{"compound": "TiSnPb₂O₆", "space_group": "P4mm", "method": "MACE-MPA-0 (machine-learned potential)", "lowest zone-center optical phonon frequency (negative if imaginary) [cm^-1]": -92.86}
{"compound": "MoCrC₂", "space_group": "R3̄m", "system": "biaxial ε∥ = +1%, (0001) plane", "method": "rSCAN", "density of states within about 0.2 eV of the Fermi energy [states/eV per atom]": 0.414, "avg. Fermi velocity vF [10⁵ m/s]": 3.815, "spin polarization around the Fermi energy [%]": 15.79, "maximum site-projected spin moment [Bohr magnetons]": 2.402, "strain energy [meV/atom]": 2.993, "average in-plane stress (tensile positive) [GPa]": 5.108}
{"compound": "CuPt-ordered Ga₂AsSb", "system": "at 4.5 gigapascals", "method": "DFT (PBEsol)", "V/N [A^3/atom]": 24}
{"compound": "CSi7", "space_group": "Pm", "method": "MACE-MPA-0 (machine-learned potential)", "V/N [A^3/atom]": 18}
{"compound": "PtCsRbI₆", "space_group": "F4̄3m", "method": "HSE06@PBE", "computed electronic band gap [eV]": 1.1}
{"compound": "YScO₃", "space_group": "R3̄c", "method": "DFT (PBE)", "computed electronic band gap [eV]": 3.5, "expt.": "YScO3 (phase not stated): band gap = 5.8 eV (film, co-sputtered on Ge)"}
{"compound": "Zn₂CdO₃", "space_group": "P3m1", "system": "cell parameters taken from MgZn₂O₃", "method": "DFT-LDA", "remark": "doubtful: the gap is so narrow that the bands may be crossed or inverted", "computed electronic band gap [eV]": 0.0}
{"compound": "CoTi₂TaSi₄", "space_group": "Pmmm", "method": "DFT (PBE)", "formation enthalpy [eV per atom]": -0.4}